transition-state theory on r2SCAN+rVV10 run on amorphous SiO2 with 4.1 OH per nm², carrying the product of Ru(chd)(CO)3 → Ru(chd)(CO)2* + CO, H2 adsorbed, 1.45 nm² supercell (remark: not checked against measurements; one patch of a glass that a learned potential made; the precursor's own reaction is doubtful; the slab has a lower form) finished: log10 of the prefactor of molecular desorption in s⁻¹ (250 °C) = 12.0, log10 of the rate constant of molecular desorption in s⁻¹ (150 °C) = 12.9, log10 of the rate constant of molecular desorption in s⁻¹ (250 °C) = 12.8, log10 of the rate constant of molecular desorption in s⁻¹ (350 °C) = 12.6, log10 of the rate constant of molecular desorption in s⁻¹ (450 °C) = 12.5